Calculations on PdCl₂ (space group Pnnm) (same cell size and shape as CrCl₂) with DFT (LDA) yield a mean density of states in a window of roughly ±0.4 eV centred on EF of 0.470 states/eV per atom.

Calculations on Sc₃InAlN₅ (space group Cm) (biaxial ε∥ = +3.6%, (100) plane) with DFT (r2SCAN) yield an electron effective mass of 0.53 m₀.

Calculations on CoNi₂Pd (space group P2/m) with optB88-vdW yield a mean density of states in a window of roughly ±0.2 eV centred on EF of 1.377 states/eV per atom, a ⟨vF⟩ of 2.484 10⁵ m/s, a spin polarization near the Fermi level of -78.22 % and a max. atomic spin moment ms of 1.740 μ_B.

Calculations on B₂NP (space group P3m1) with GFN1-xTB (tight binding) (remark: doubtful: it relaxed to a cell whose proportions differ from the given one's by over 8%) yield a volume of 11 Å³ per atom.

Calculations on YSc₂N₃ (space group P-3m1) (biaxial ε∥ = -1%, (10-10) plane) with DFT (PBEsol) yield a calculated band gap of 0.0 eV.

With DFT (r2SCAN), we obtain for TiNbC₂ (space group R-3m) (shear strain of +5.4% between the [1-100] and [11-20] directions) an average distance from each atom to its closest neighbor of 2.161 Å, a shortest C–neighbor distance in the first coordination shell of 2.151 Å and a d_max from C to its first coordination shell of 2.250 Å.

Calculations on HfSnS₂Se₂ (space group Pm) (ε_[001] = +1%, uniaxial) with PBE+D3(BJ) yield a strain energy Es of 0.661 meV atom⁻¹ and a uniaxial stress (+ tensile, − compressive) of 0.915 GPa.

With MACE-MPA-0 (machine-learned potential), we obtain for Y₂GaAlO₆ (space group R3) a G_VRH of 62.33 GPa, an isotropic Young's modulus in the Voigt–Reuss–Hill (VRH) scheme of 166.0 GPa, an elastic stiffness constant C11 of 272.0 GPa, an elastic stiffness constant C12 of 140.8 GPa, an elastic stiffness constant C13 of 96.72 GPa and an elastic stiffness constant C33 of 269.9 GPa.

With DFT (PBEsol), we obtain for ordered Ge₁.₅Si₁.₅N₄ (space group C2) (biaxially strained by +1.6% in the (001) plane, cell otherwise fixed) an average distance from each atom to its closest neighbor of 1.779 Å, a shortest N–neighbor distance in the first coordination shell of 1.742 Å and a d_max from N to its first coordination shell of 1.885 Å.

Calculations on zinc-blende GaN (ε_[111] = -1.5%, uniaxial) with DFT (LDA) yield a strain energy Es of 2.938 meV atom⁻¹ and a uniaxial stress (+ tensile, − compressive) of -5.660 GPa.

With PET-OMAD-S (machine-learned potential), we obtain for In2BP2As (space group Imm2) (remark: without LO-TO splitting) a maximum zone-center phonon frequency (no LO-TO splitting) of 698 cm^-1.

Calculations on FePt₃Ni₂ (space group P2/m) (biaxial ε∥ = -0.8%, (001) plane) with EAM (force field) yield a volume of 13 Å³ per atom.